Simulation summary

With r²SCAN+rVV10, we obtain for FeSeO₃F (space group P2₁/c) (remark: not the ground state) a calculated widest DOS gap near the Fermi level E_F of 1.699 eV and a calculated E_LUMO − E_HOMO of 1.699 eV.
With r²SCAN, we obtain for RbKCu₂H₄ (space group F4̄3m) an enthalpy of formation of -0.14 eV/atom.
With PBEsol+DMFT, we obtain for MnFeTi₃O₈ (space group Cm) (remark: not the ground state) a highest long-lived on-site d-electron moment in the paramagnetic (PM) phase of 4.829 μB and a largest instantaneous d-shell magnetic moment of 4.846 μB.
With HSE06, we obtain for a (112̄0)-oriented surface of CaHgI₂ (space group R3̄m) (film thickness 6.6 Å) a calculated direct band gap of 4.075 eV.
With PBEsol, we obtain for Gd substituting for Ag in AgAlTe2 (space group I-42d) (1 in 10) a lattice constant a of 6.351 angstrom, a cell length c of 12.13 angstrom, a ⟨d_NN⟩ (dopant site, 4-fold coordination) of 2.992 angstrom and a volume change per atom of 2.405 %.
With LDA, we obtain for TiPbO₄ (space group I4₁md) a calculated widest DOS gap near the Fermi level E_F of 0.766 eV and a calculated E_LUMO − E_HOMO of 0.766 eV.
With PET-MAD-S 1.6 (machine-learned potential), we obtain for AlIn3SbTe3 (space group Immm) a volume per atom of 28.2 Å³/atom.
With PBEsol, we obtain for Ti₂NiSi₂ (space group P4/mbm) an enthalpy of formation of -0.82 eV/atom.